## the reaction BH2OC(CH3)(CHC(CH3)(O))* → acac* + BH2* on Co(0001), acac: acetylacetonate
r²SCAN+rVV10//rev-vdW-DF2 results
remark: not checked against measurements
energy of reaction with all species adsorbed separately: 0.36 eV

## surface reaction CH3C(CH)CH_ads → CH3CCH_ads + CH_ads on Mo3Si(110), Si termination
optB88-vdW//rev-vdW-DF2 results
remark: not checked against measurements
energy of reaction with all species adsorbed separately: 0.75 eV

## amorphous SiO2 with 4.1 OH per nm², reaction O-H* + HfCl4 → O-HfCl3* + HCl at a full inhibitor layer of trimethoxy(propyl)silane (bound by Si(nPr)(OMe)3 + H* → SiC5H13O2* + CH4O; 2.8 per nm²), less one molecule per cell,, 1.45 nm² cell
optB88-vdW//r²SCAN+rVV10 results
remark: not checked against measurements; one patch of a glass that a learned potential made; the separated products may be too high; the slab has a lower form
net reaction energy with reactants and products at infinite separation: -0.93 eV

## the reaction Cu(dmap)2* → Cu(dmap)* + dmap* on Al-terminated θ-CuAl2(001), dmap: 1-dimethylamino-2-propoxide
r²SCAN+rVV10//rev-vdW-DF2 results
remark: this method puts whole depositions too far uphill
energy of reaction with all species adsorbed separately: -1.62 eV

## elementary step CH3C(CH2)CH3* → CH3C(CH)CH3* + H* on β-Mo2N(001) (Mo/N termination)
rev-vdW-DF2 results
remark: not checked against measurements
energy of reaction with all species adsorbed separately: -0.05 eV

## SiHOC(CH3)(CHC(CH3)(O))(a) → acac(a) + SiH(a) on CoSi (100) with Co/Si termination, acac: acetylacetonate
rev-vdW-DF2 results
remark: not checked against measurements
energy of reaction with all species adsorbed separately: 0.42 eV

## *AlH2 → *AlH + *H on the Al/Ni-terminated NiAl(110) facet
RPBE//rev-vdW-DF2 results
remark: this method puts whole depositions too far uphill
energy of reaction with all species adsorbed separately: -0.09 eV

## amorphous HfO2 with 6.7 OH/nm², reaction [CH3O3S]* + HfCp(NMe2)3 → NMe2* + [CH3O3S]Hf(C5H5)(NMe2)2* (HfCp(NMe2)3 = (cyclopentadienyl)tris(dimethylamido)hafnium) at a full inhibitor layer of methanesulfonic acid (bound by MeSO3H + OH* → CH3SO3* + H2O; 4.2 per nm²), A = 1.19 nm² per cell
r²SCAN+rVV10 results
remark: not checked against measurements; in the adsorbed product the ligand only bridges to the surface; one patch of a glass that a learned potential made; other bonds change too
E(adsorbed products) − E(separated reactants): -0.30 eV

## elementary step C2H5* + * → C2H4* + H* on tetragonal WSi2(112) with Si termination
RPBE//rev-vdW-DF2 results
remark: not checked against measurements
energy of reaction with all species adsorbed separately: 0.41 eV

## the reaction BH2OC(CH3)(CHC(CH3)(O))* → acac* + BH2* on Mo(321), acac: acetylacetonate
rev-vdW-DF2 results
remark: not checked against measurements
energy of reaction with all species adsorbed separately: -0.85 eV

## hydroxylated MgO(111), with 13.1 bridging OH per nm², etch step *Mg + *OH + HBr(g) → *Mg-Br + H2O(g) (HBr turning OH into H2O), simulation cell of 0.91 nm²
rev-vdW-DF2//r²SCAN+rVV10 results
remark: not checked against measurements
reaction energy ΔEr (free reactants → free products): -0.37 eV

## Si(100)-(2×1), with one F on each dimer atom, etch step (*O)2(*SiF)SiF + F2(g) → (*O)2SiF2 + *SiF2 (F2 breaking the Si-Si dimer bond; O inserted in two of its back bonds), 1.18 nm² cell
HSE06-D3(BJ)//r²SCAN+rVV10 results
remark: not checked against measurements
reaction energy ΔEr (product relative to isolated reactants): -8.72 eV

## a-Si3N4, reaction Si-N + HF → Si-F + H-N of one molecule with one Si-N bond, site-averaged over 3 representative bonds
r²SCAN+rVV10 results
remark: this method missed its lab check on reaction energies; a learned potential made the glass; many such bonds gave no path; at some sites the attacked bond doesn't fully break
net reaction energy E_rxn (reference: molecule in vacuum and empty glass matrix, negative values favorable): 0.01 eV

## surface reaction Al(CH3)F2_ads → AlF2_ads + CH3_ads on Al3Ti(110), Al termination
optB88-vdW//rev-vdW-DF2 results
remark: this method puts whole depositions too far uphill
energy of reaction with all species adsorbed separately: 0.60 eV

## H loss from cyclo[CH(O)CHCH2CHCHCH]* to the surface, giving cyclo[CCH(O)CHCH2CHCH]* + H*, on Ir(211)
optB88-vdW//rev-vdW-DF2 results
remark: not checked against measurements
energy of reaction with all species adsorbed separately: 0.22 eV

## the reaction CHNH* → HCN* + H* on Al/Sc-terminated Al3Sc(111)
rev-vdW-DF2 results
remark: not checked against measurements
energy of reaction with all species adsorbed separately: 0.17 eV

## amorphous Al2O3 with 7.2 OH per nm², reaction O-H* + MoO2Br2 → O-MoO2Br* + HBr at a full inhibitor layer of aniline (bound by aniline + OH* → C6H6N* + H2O; 4.5 per nm²), less one molecule per cell,, 1.11 nm² cell
optB88-vdW//r²SCAN+rVV10 results
remark: not checked against measurements; one patch of a glass that a learned potential made; the slab has a lower form
net reaction energy with reactants and products at infinite separation: 0.59 eV

## surface reaction Ru(cyclo[CCHCHCHCH])(CH3)(CO)2_ads → Ru(CH3)(CO)2_ads + cyclo[CCHCHCHCH]_ads on Ru(0001)
optB88-vdW//rev-vdW-DF2 results
remark: this method puts whole depositions too far uphill
energy of reaction with all species adsorbed separately: 0.87 eV

## amorphous Al2SiO5, reaction Al-O + HF → Al-F + H-O of one molecule with one Al-O bond, mean over 3 typical bonds
rev-vdW-DF2 on r²SCAN+rVV10 geometries results
remark: the same calculation in r2SCAN+rVV10 missed its lab check on reaction energies; a learned potential made the glass; the search is unsure in glasses with a metal; many such bonds gave no path; at some sites the attacked bond doesn't fully break
net reaction energy E_rxn (reference: molecule in vacuum and empty glass matrix, negative values favorable): -0.01 eV

## silicon-rich a-SiN:H ([H] = 13 at.%, cell composition Si52N56H16), reaction Si-N + H2 → Si-H + H-N of one molecule with one Si-N bond, at a typical 1.71 Å bond making Si–N–Si angles of 105° and 117°, target Si bonded to 4 N, leaving N to 3 Si
PBE0-D3(BJ) on r²SCAN+rVV10 geometries results
remark: the same calculation in r2SCAN+rVV10 missed its lab check on reaction energies; the glass is a bond-switching model; the attacked bond doesn't fully break
net reaction energy E_rxn (reference: molecule in vacuum and empty glass matrix, negative values favorable): 0.96 eV

## a-SiCN:H with 39 at.% H (modeled as Si36N22C28H54), reaction Si-N + HBr → Si-Br + H-N of one molecule with one Si-N bond, for cleavage of one 1.76 Å bond selected for low transition-state energy, the Si under attack bound to 1 H, 1 N and 2 C, the leaving N to 3 Si at 112° and 128° from the bond
r²SCAN on r²SCAN+rVV10 geometries results
remark: the same calculation in r2SCAN+rVV10 missed its lab check on reaction energies; the glass is a bond-switching model
net reaction energy E_rxn (reference: molecule in vacuum and empty glass matrix, negative values favorable): 0.27 eV

## 4H-SiC(0001) surface with one OH group bonded to each topmost Si, reaction O-H* + Hf(NMe2)4 → O-Hf(NMe2)3* + HNMe2 (with further changes of bonds; Hf(NMe2)4 = tetrakis(dimethylamido)hafnium), A = 0.98 nm² per cell
rev-vdW-DF2//r²SCAN+rVV10 results
remark: not checked against measurements; includes a surface proton's move; on the hexagonally stacked one of this polytype's two terraces; other bonds change too
E(adsorbed products) − E(separated reactants): -1.11 eV
net reaction energy with reactants and products at infinite separation: -1.03 eV
energy of desorption of the volatile product: 0.08 eV

## cyclo[CH(SiI3)CHCHCHCH]* → Cp(ads) + SiI3* on the Si-terminated (10-12) surface of NbSi2
r²SCAN+rVV10//rev-vdW-DF2 results
remark: not checked against measurements
energy of reaction with all species adsorbed separately: -0.60 eV

## surface reaction NHN_ads → NH_ads + N_ads on HfN(100) terminated by both Hf and N atoms
r²SCAN+rVV10//rev-vdW-DF2 results
remark: not checked against measurements; the program warned about an electronic state
energy of reaction with all species adsorbed separately: -0.17 eV

## CH3CH(CH3)CH3 formation on Al/Ir-terminated IrAl(110) via Al(CH3CH(CH2)CH3) + H → Al + CH3CH(CH3)CH3 (all species adsorbed)
RPBE//rev-vdW-DF2 results
remark: this method puts whole depositions too far uphill
energy of reaction with all species adsorbed separately: 0.90 eV

## bare silicon (001) wafer surface, 2×1 reconstructed, reaction S (adatom) + Si (top layer) → S (top layer) + Si (adatom) (an adatom's exchange into the top layer), A = 2.36 nm² per surface cell
rev-vdW-DF2//r²SCAN+rVV10 results
remark: not checked against measurements; a bare dimer is flat rather than buckled in some state
reaction energy (negative = exothermic): 0.90 eV
ΔEr to the product at the lowest-energy site found: 0.54 eV

## the reaction Ni(CH2CHCH2)(Cp)* → Ni(Cp)* + CH2CHCH2* on Si-terminated NiSi2(111)
r²SCAN+rVV10//rev-vdW-DF2 results
remark: this method puts whole depositions too far uphill
energy of reaction with all species adsorbed separately: -1.28 eV

## organosilicate glass (SiCOH) with two methyl groups to three Si (modelled as Si27C18O45H54), reaction Si-CH3 + HF → Si-F + CH4 of one molecule with one Si-CH3 bond, at one 1.84 Å bond picked for a low product, with the attacked Si bonded to 3 O and 1 C, and the leaving C to 3 H and 1 Si at angles of 107°, 112° and 113° to the bond
rev-vdW-DF2 on r²SCAN+rVV10 geometries results
remark: the same calculation in r2SCAN+rVV10 missed its lab check on reaction energies; the glass is a bond-switching model
ΔE_rxn (vs. free molecule + empty glass, by-product removed to the gas phase, negative = favourable): -1.59 eV

## H-covered Ge(001)-2×1, with its top layer of Si, reaction H* + H* → H2(g) (recombinative desorption; both atoms leave one Si atom) with both atoms from the first of two neighbouring top atoms that aren't dimerised (SiH-H and SiH-H), A = 2.56 nm² per surface cell
rev-vdW-DF2//r²SCAN+rVV10 results
remark: not checked against measurements
reaction energy with products at infinite separation: 1.47 eV
reaction energy with products still adsorbed: 1.42 eV
energy required to desorb the gaseous product: 0.05 eV

## clean (100)-oriented TiN surface, reaction SiMe(NMe2)3 → C7H20N3Si* + H* (by C-H scission, on the surface's metal atoms; SiMe(NMe2)3 = tris(dimethylamino)(methyl)silane), A = 1.16 nm² per cell
rev-vdW-DF2//r²SCAN+rVV10 results
remark: not checked against measurements
E(adsorbed products) − E(separated reactants): -0.41 eV

## dissociation of adsorbed cyclo[CH(SiH)CHCHCHCH] into adsorbed Cp and SiH on the Si-terminated TiSi(210) surface (lattice parameters b < c < a)
optB88-vdW//rev-vdW-DF2 results
remark: not checked against measurements
energy of reaction with all species adsorbed separately: -0.36 eV

## the reaction AlH(EtCp)* → Al(EtCp)* + H* on Al-terminated RuAl(100)
rev-vdW-DF2 results
remark: this method puts whole depositions too far uphill
energy of reaction with all species adsorbed separately: 0.62 eV